tetragonal Ag2ZnO4 [I41/amd], neutral silver-on-zinc antisite defect (Ag_Zn), 28 atoms per supercell / DFT-PBEsol / total magnetic moment per cell: 0.958 μ_B / highest spin moment of any atom: 0.201 μ_B
In2GaAl2As5 [R3m], (11-20) surface, 4.2 Å film / DFT-PBE / ionization potential: 5.35 eV
hexagonal Mo3InSe3 [P63/m], (0001) surface plane, film 6.7 angstroms in thickness / DFT (LDA) / mean NN distance: 2.613 angstrom / film thickness measured between the outermost atomic centers: 4.481 angstrom / min. internuclear distance: 2.448 angstrom
trigonal InAlPSb [P3m1], (11-20) surface plane, film 6.5 angstroms in thickness / DFT-PBE / mean NN distance: 2.483 angstrom / film thickness measured between the outermost atomic centers: 4.946 angstrom / min. internuclear distance: 2.319 angstrom
cubic ordered InSb0.75As0.25 [P-43m] / hybrid DFT (HSE06) (remark: doubtful: it includes the strain energy of another functional's geometry) / energy of mixing ΔE_mix (reference states: InSb and InAs, both in space group F-43m): 18.35 meV/atom
tetragonal Zr3GeO8 [I-42m], scandium substituting for zirconium (Sc_Zr) (8-fold site), site fraction 1/6 / DFT (LDA) (remark: doubtful: it includes the strain energy of another functional's geometry) / energy of substitution: 2.69 eV
trigonal TiTaNbC3 [P3m1], hafnium substituting for titanium (Hf_Ti), site fraction 1/4 / DFT-PBE / DOS within ~0.4 eV of E_F: 0.329 states/eV per atom
trigonal ordered In0.5Ga0.5Se [P-3m1], two-dimensional (2D) nanosheet, layer number N = 1 / revPBE+D3(BJ) (remark: doubtful) / ionization potential: 5.80 eV
rhombohedral ordered Mg0.5Zn0.5O [R-3m], (11-20) surface plane, film 7.5 angstroms in thickness / HSE06@PBE / electron affinity (EA): 3.43 eV
monoclinic Zr2S2SeTe [Pm] / PET-MAD-S 1.6 (machine-learned potential) (remark: doubtful: it includes the strain energy of another functional's geometry) / enthalpy of formation: -1.56 eV/atom
δ-Ni2Al3 [P-3m1], (0001) surface, 14.8 Å film / DFT (LDA) / vacuum work function: 4.49 eV
monoclinic ordered Ge1.5Si3.5C [Cm] / DFT (r2SCAN) / lattice constant a: 15.79 angstrom / cell parameter along the b axis: 3.596 angstrom / lattice parameter c: 7.377 angstrom / density ρ: 3.572 g cm⁻³ / mean NN distance: 2.100 angstrom / ∠(a, c) of the conventional cell: 103.4 deg
Sb2OS2 [C2/m], sheet, 2 layers / HSE06@PBE / theoretical E_g (direct): 2.452 eV
WSiC2 [P3m1], Bi substituting for Si (site 1 of 2), 1 in 8 / DFT-PBEsol / lattice constant a: 3.146 angstrom / lattice parameter c: 11.09 angstrom / average nearest-neighbor distance at the 4-coordinate dopant site: 2.186 angstrom / ΔV_atom/V_atom: 3.529 %
C15 HfFe2 [Fd-3m], neutral iron-on-hafnium antisite defect (Fe_Hf), 24-atom host supercell, Hf-rich regime / DFT (r2SCAN) (remark: doubtful: it includes the strain energy of another functional's geometry) / E_f: 1.19 eV
MgCdO2 [P-4m2] / r2SCAN0 / theoretical band gap: 3.51 eV
tetragonal LiAgCl2 [P4/mmm], (110) surface plane, film 13.3 angstroms in thickness / DFT-PBEsol / γ_surf: 0.15 J m-2
hexagonal HfNbCN [P-6m2] / DFT-PBE / DOS within ~0.2 eV of E_F: 0.385 states/eV per atom / average v_F: 6.015 10⁵ m/s
monoclinic ordered Hf0.5Ti0.5O2 [P21], (001) surface plane, film 15.1 angstroms in thickness / DFT-PBE / ionization potential: 4.37 eV
monoclinic ordered Sn0.125Si0.875C [Pm] / DFT-PBE / K_0: 198 GPa
orthorhombic ZnSnP2 [Fdd2] / rev-vdW-DF2 / volume: 23.4 Å^3/atom
orthorhombic Al2GaP2As [Imm2], (010) surface plane, film 17.6 angstroms in thickness / DFT-PBE / ionization potential: 5.36 eV
tetragonal Fe4CoPt5 [P4/mmm], (110) surface plane, film 3.8 angstroms in thickness / EAM (force field) / γ_surf: 2.74 J m-2
rhombohedral Mg3ZnN [R-3m], cobalt substituting for zinc (Co_Zn), site fraction 1/7 / DFT-PBE / energy of substitution: 1.31 eV